Ba2ZrSnO6 in Fm-3m, -0.75% uniaxial strain parallel to [111] by rigid-ion Morse (force field) → energy relative to the unstrained structure 0.582 meV atom⁻¹, applied uniaxial stress (σ > 0 for tension) -1.726 GPa
Pt2CuIn in P4/mmm, -2% uniaxial strain parallel to [100] by PET-OMat-S (machine-learned potential) → energy relative to the unstrained structure 2.543 meV atom⁻¹, applied uniaxial stress (σ > 0 for tension) -2.479 GPa